| Compound | Symmetry | Method | Remark | Onset of direct absorption at 1 per μm [eV] | Calculated onset above band gap [eV] | Onset of direct absorption at 10 per μm [eV] | Direct absorption at 589 nm [per μm] | Efficiency of an ideal solar cell 0.5 μm thick by direct absorption [%] |
|---|---|---|---|---|---|---|---|---|
| monoclinic C₆H₁₂N₂S₄ | No. 12 | r²SCAN+rVV10 shifted to the HSE06 gap | - | 3.55 | 0.29 | 3.70 | 0.00 | 1.0 |
| Sr2ZnO2Br2 | I4/mmm | r²SCAN+rVV10 shifted to the HSE06 gap | - | 5.10 | 1.84 | 5.62 | 0.00 | 0.0 |
| RbNaSrBr4 | P21/m | r²SCAN+rVV10 shifted to the HSE06 gap | - | 5.21 | 0.10 | 6.33 | 0.00 | 0.0 |
| monoclinic Na₂Tl₂B₁₀O₁₇ | No. 15 | r²SCAN shifted to the HSE06 gap with spin–orbit coupling | - | 5.51 | 0.14 | 5.78 | 0.00 | 0.0 |
| rhombohedral Ra₃(AsO₄)₂ | No. 166 | r²SCAN shifted to the HSE06 gap | - | 6.14 | 0.36 | 6.91 | 0.00 | 0.0 |
| Rb2AgBiF6 | P21/c | r²SCAN shifted to the HSE06 gap | - | 5.10 | 0.68 | 5.15 | 0.00 | 0.0 |
| InTiNbO6 | P-31c | r²SCAN shifted to the HSE06 gap | - | 4.49 | 0.43 | 4.77 | 0.00 | 0.0 |
| monoclinic C₁₆H₁₂N₆O₂ | No. 14 | r²SCAN+rVV10 shifted to the HSE06 gap | - | 4.58 | 0.29 | 4.65 | 0.00 | 0.0 |
| C13H14N6O2 | P-1 | r²SCAN+rVV10 shifted to the HSE06 gap | - | 4.08 | 0.12 | 4.23 | 0.00 | 0.0 |
| monoclinic Cs₃KTl₂Br₆ | No. 12 | r²SCAN+rVV10 shifted to the HSE06 gap | - | 4.63 | 0.22 | 5.02 | 0.00 | 0.0 |
| trigonal CsTlTiF₆ | No. 149 | r²SCAN shifted to the HSE06 gap | - | 5.33 | 0.04 | 5.33 | 0.00 | 0.0 |
| triclinic AuTa₂F₁₂ | No. 2 | r²SCAN+rVV10 shifted to the HSE06 gap | - | 5.63 | 2.44 | 6.33 | 0.00 | 0.1 |
| ScGa2AlO6 | C2/c | r²SCAN shifted to the HSE06 gap | - | 5.17 | 0.17 | 6.08 | 0.00 | 0.0 |
| rhombohedral CsK(ClO₄)₂ | No. 166 | r²SCAN shifted to the HSE06 gap | - | 8.91 | 1.03 | 9.12 | 0.00 | 0.0 |
| tetragonal CsTlPbF₄ | No. 107 | r²SCAN shifted to the HSE06 gap with spin–orbit coupling | - | 3.65 | 0.00 | 4.45 | 0.00 | 0.7 |
| trigonal TlNiAsBr₆ | No. 149 | r²SCAN+U+rVV10 shifted to the HSE06 gap | - | 3.03 | 0.19 | 3.77 | 0.00 | 3.8 |
| monoclinic Na₂Tl₃AgCl₆ | No. 12 | r²SCAN+rVV10 shifted to the HSE06 gap | - | 3.65 | 0.16 | 4.26 | 0.00 | 0.7 |
| perovskite LuCrO₃ | - | r²SCAN+U shifted to the HSE06 gap | - | 4.69 | 0.23 | 5.28 | 0.00 | 0.0 |
| tetragonal LiGaV₄O₈ | No. 82 | r²SCAN+U shifted to the HSE06 gap | - | 2.87 | 0.16 | 2.95 | 0.00 | 5.4 |
| CoTi2O2(PO4)2 | P21/c | r²SCAN+U shifted to the HSE06 gap | - | 4.23 | 0.20 | 4.58 | 0.00 | 0.0 |
| orthorhombic EuAl₄S₇ | No. 31 | r²SCAN shifted to the HSE06 gap | - | 3.63 | 0.29 | 6.46 | 0.00 | 1.0 |
| trigonal Rb₃AcNp₂O₉ | No. 164 | r²SCAN shifted to the HSE06 gap | - | 4.24 | 0.63 | 4.38 | 0.00 | 0.1 |
| monoclinic Cs₂K₄Mg₂O₅ | No. 12 | r²SCAN shifted to the HSE06 gap | - | 3.60 | 0.28 | 4.25 | 0.00 | 0.9 |
| monoclinic TlIn(CO₃)₂ | No. 15 | r²SCAN shifted to the HSE06 gap | - | 5.56 | 0.19 | 5.68 | 0.00 | 0.0 |
| orthorhombic GeOCl₂ | No. 52 | r²SCAN+rVV10 shifted to the HSE06 gap | - | 5.76 | 0.14 | 6.25 | 0.00 | 0.0 |
| CsRbB2Cl8 | P-3 | r²SCAN+rVV10 shifted to the HSE06 gap | - | 7.62 | 0.35 | 7.78 | 0.00 | 0.0 |
| Rb2Cu2NiF6 | C2/m | r²SCAN+U shifted to the HSE06 gap | - | 3.89 | 0.54 | 4.02 | 0.00 | 0.5 |
| triclinic ZnInBr₃ | No. 1 | r²SCAN+rVV10 shifted to the HSE06 gap | - | 3.76 | 0.06 | 4.12 | 0.00 | 0.4 |
| orthorhombic Ba₂MgS₃ | No. 62 | r²SCAN+rVV10 shifted to the HSE06 gap | - | 3.56 | 0.38 | 4.22 | 0.00 | 1.0 |
| orthorhombic IOF₃ | No. 19 | r²SCAN+rVV10 shifted to the HSE06 gap | - | 4.93 | 0.07 | 5.22 | 0.00 | 0.0 |
| orthorhombic Ba₂BiAlS₅ | No. 62 | r²SCAN shifted to the HSE06 gap with spin–orbit coupling | - | 3.01 | 0.10 | 3.21 | 0.00 | 4.3 |
| monoclinic Cs₃TbAc₂Se₆ | No. 12 | r²SCAN+rVV10 shifted to the HSE06 gap | 4f levels left out | 3.28 | 0.28 | 3.47 | 0.00 | 2.2 |